{"compound": "Os5Sn2Si", "space_group": "I4/mmm", "method": "r²SCAN", "formation energy from the elements [eV/atom]": 0.4}
{"compound": "Cu₂C₃S₃", "space_group": "P1̄, No. 2", "system": "9 GPa", "method": "r²SCAN", "calculated E_g [eV]": 0.0}
{"compound": "NaZnGa₂", "space_group": "Cmcm, No. 63", "method": "GGA-PBEsol", "DOS within ~0.2 eV of E_F [states/eV per atom]": 0.244}
{"compound": "Mg₃TiRh₄", "space_group": "P4/mmm, No. 123", "method": "PET-OMAD-S (machine-learned potential)", "formation energy from the elements [eV/atom]": -0.6}
{"compound": "NaCuSe", "space_group": "Cmme", "system": "+2% biaxial strain in the (001) plane, other dimensions held", "method": "r²SCAN", "remark": "doubtful: it relaxed to a cell whose proportions differ from the given one's by over 8%", "threshold energy for strong absorption (10 per micrometer) [eV]": 3.224, "reflectivity at 589 nm [%]": 16.79, "n at 589 nm": 2.389, "k at 589 nm": 0.000, "n at 193 nm": 1.479, "k at 193 nm": 1.398}
{"compound": "PbNb₆O₁₆", "space_group": "Amm2, No. 38", "method": "HISS", "calculated min. direct gap [eV]": 4.021}
{"compound": "Ta₃PdIr₂", "space_group": "P4/mmm, No. 123", "method": "MACE-MPA-0 (machine-learned potential)", "bulk modulus B [GPa]": 247}
{"compound": "MgMnRh₂", "space_group": "Fm3̄m, No. 225", "method": "GGA-PBEsol", "remark": "not the ground state", "net magnetic moment μ [μB/atom]": 0.9}
{"compound": "SrSbS₄", "space_group": "P1̄, No. 2", "system": "under biaxial strain of +3% in the (001) plane", "method": "MACE-MPA-0 (machine-learned potential)", "strain energy [meV/atom]": 3.190, "average in-plane stress (tensile positive) [GPa]": 0.608}
{"compound": "Sc₄PtAg₂Ga", "space_group": "R3̄m, No. 166", "method": "r²SCAN", "volume per atom [Å³ per atom]": 19}
{"compound": "Sn2Re2Se5Te3", "space_group": "P3m1", "method": "rev-vdW-DF2", "remark": "doubtful: the average over energy may be far from the value at the Fermi level itself, and can even change the other way", "DOS within ~0.4 eV of E_F [states/eV per atom]": 0.597}
{"compound": "MoCrGaC", "space_group": "P3̄m1, No. 164", "method": "DFT-LDA", "remark": "doubtful: it includes the strain energy of another functional's geometry", "formation energy from the elements [eV/atom]": -0.2}
{"compound": "CaTl₂Se₂O₈", "space_group": "R3̄m, No. 166", "method": "r²SCAN", "remark": "doubtful: the cell is unstable against strain in DFT", "single-crystal elastic constant C44 [GPa]": 9.99, "ν_H": 0.398, "polycrystalline P-wave velocity [km s⁻¹]": 2.751, "aggregate shear-wave velocity V_S [km s⁻¹]": 1.132, "Debye characteristic temperature from elastic data [K]": 151.9}
{"compound": "RhNi4", "space_group": "I4/mmm", "system": "+2% biaxial strain in the (001) plane, other dimensions held", "method": "GGA-PBEsol", "net magnetic moment μ [μB/atom]": 0.7}
{"compound": "Fe2PtB2", "space_group": "P4/mbm", "method": "DFT-LDA", "remark": "without LO-TO splitting", "ω_max(Γ) [1/cm]": 731}
{"compound": "C₁₇H₁₀FN₃O₂", "space_group": "P1̄, No. 2", "system": "3 GPa", "method": "rVV10", "calculated min. direct gap [eV]": 2.110}
{"compound": "ordered Zn₀.₃₇₅Hg₀.₆₂₅S", "space_group": "Pm, No. 6", "method": "r²SCAN", "harmonic average of the effective mass of holes over crystal directions [m_e]": 0.230}
{"compound": "TaW7", "space_group": "C2/m", "method": "EAM (force field)", "volume per atom [Å³ per atom]": 16}
{"compound": "Nb3VCr2Co2", "space_group": "Cmmm", "method": "r2SCAN-L", "remark": "doubtful: it includes the strain energy of another functional's geometry", "E − E(I4mm ordering) [meV/atom]": -25.94}
{"compound": "CoAu₂CuBi₂", "space_group": "C2/m, No. 12", "method": "PET-OMat-S (machine-learned potential)", "Debye characteristic temperature from elastic data [K]": 167.4}
{"compound": "Sr₄CuAuSb₂", "space_group": "P4/mmm, No. 123", "system": "constrained to the Sr₄CuAuBi₂ lattice", "method": "HSE", "calculated min. direct gap [eV]": 0.457}
{"compound": "TaTiRu₂", "space_group": "Pmma, No. 51", "system": "under biaxial strain of +1.5% in the (010) plane", "method": "r²SCAN", "volume per atom [Å³ per atom]": 16}
{"compound": "Be₂Si₂P₃As", "space_group": "P1, No. 1", "system": "P1-type order, 58% pairs of dissimilar atoms", "method": "r²SCAN", "volume per atom [Å³ per atom]": 17}
{"compound": "Na₄Y₂ScInSe₈", "space_group": "C2/m, No. 12", "method": "r²SCAN", "harmonic average of the effective mass of holes over crystal directions [m_e]": 0.432}
{"compound": "TiFe₄In", "space_group": "F4̄3m, No. 216", "method": "GGA-PBEsol", "remark": "doubtful", "min. optical phonon freq. at Γ (imag. as negative) [1/cm]": 163.1}
{"compound": "C12H8Br2AuN4", "space_group": "P-1", "system": "at 5 GPa", "method": "r2SCAN+D3(BJ)", "remark": "doubtful: the average over energy may be far from the value at the Fermi level itself, and can even change the other way", "DOS within ~0.4 eV of E_F [states/eV per atom]": 0.104}
{"compound": "C₁₄H₂₂Cl₂Cu₂N₄O₂", "space_group": "P1̄, No. 2", "system": "2 GPa", "method": "r2SCAN+D3(BJ)", "remark": "without LO-TO splitting", "ω_max(Γ) [1/cm]": 3279}
{"compound": "Sr₃CoZnO₆", "space_group": "R3̄c, No. 167", "system": "spin-polarized, FM", "method": "GGA-PBEsol", "DOS within ~0.4 eV of E_F [states/eV per atom]": 0.356, "spin polarization near E_F [%]": -76.28, "max. atomic spin moment m_s [μ_B]": 0.727}
{"compound": "Pd₂Au₃AgIn₃", "space_group": "P6̄2m, No. 189", "system": "5 GPa", "method": "MVS", "remark": "doubtful", "DOS within ~0.2 eV of E_F [states/eV per atom]": 0.280}
{"compound": "Hf₆ScGaN", "space_group": "P3m1, No. 156", "method": "PET-OMat-S (machine-learned potential)", "single-crystal elastic constant C44 [GPa]": 50.34, "ν_H": 0.281, "polycrystalline P-wave velocity [km s⁻¹]": 4.026, "aggregate shear-wave velocity V_S [km s⁻¹]": 2.221, "Debye characteristic temperature from elastic data [K]": 273.8}
{"compound": "NbMo₂CrN₄", "space_group": "P3m1, No. 156", "method": "r²SCAN", "remark": "doubtful: two programs disagree under PBEsol", "lattice parameter c [Å]": 11.12, "mean distance d_avg of the 6 nearest atoms from the Nb site [Å]": 2.207}
{"compound": "CdGa₂S₂Se₂", "space_group": "P1, No. 1", "method": "LC-ωPBE", "remark": "without LO-TO splitting", "ω_max(Γ) [1/cm]": 384}